Formula & Symmetry & Method & B_0 [GPa] \\
\hline
9R-BaRuO₃ & R3̄m, #166 & r2SCAN & 120 \\
Co2Cr3O12 & P213 & r2SCAN & 89 \\
Cu₂Mo₃Se₄ & P1̄, #2 & r2SCAN & 52 \\
Mg₂CdF₆ & P4₂/mnm, #136 & PBEsol & 93 \\
BiW2O7 & I4/mmm & r2SCAN+rVV10 & 89 \\
Ac₃Cu₄Si₄ & Pmmn, #59 & r2SCAN & 64 \\
Pb₂InTe₂I & Cmcm, #63 & r2SCAN & 18 \\
HgZnGa₃As₃Se₂ & P1, #1 & r2SCAN & 64 \\
Y₃RhSn₂ & Pnma, #62 & r2SCAN & 72 \\
Ca₂Rh₂Al & Immm, #71 & r2SCAN & 80 \\
LaPt₄In & F4̄3m, #216 & r2SCAN & 162 \\
Ti₂NbB₄ & Imm2, #44 & r2SCAN & 251 \\
Cu2Ga & R3m & PBEsol & 141 \\
FeAlN₂ & Pna2₁, #33 & r2SCAN & 194 \\
Pd₄B & Pm, #6 & r2SCAN & 179 \\
BaIr2B2 & I4/mmm & r2SCAN+rVV10 & 113 \\
Cu(NO₃)₂ & R3̄, #148 & r2SCAN+U+rVV10 & 17 \\
CaRhO₃ & P2₁/m, #11 & r2SCAN & 158 \\
Ag₂MoO₄ & Cmcm, #63 & r2SCAN+rVV10 & 65 \\
Ta₁₅Se₂₈ & P321, #150 & r2SCAN+rVV10 & 52 \\
LaBO3 & R-3c & r2SCAN & 122 \\
Cd₃BeTe₄ & P4̄3m, #215 & r2SCAN+rVV10 & 46 \\
LiCrSiO4 & Imma & r2SCAN+U & 195 \\
MgBeSi₂As₄ & I4̄, #82 & r2SCAN & 73 \\
ZrPt₂ & Pnma, #62 & r2SCAN & 204 \\
Mn₂BiTe & P6̄m2, #187 & r2SCAN & 53 \\
CdBe3Se4 & Pna21 & r2SCAN+rVV10 & 73 \\
Pt4Cu2ZnAl & P4/mmm & r2SCAN & 210 \\
Cs₂LiScAs₂ & P4̄m2, #115 & r2SCAN+rVV10 & 26 \\
Ga₂GeAs₂ & R3m, #160 & r2SCAN & 71 \\
ScAlN₂ & Pna2₁, #33 & r2SCAN+rVV10 & 165 \\
HgTiTe₂ & P6₃/mmc, #194 & r2SCAN & 19 \\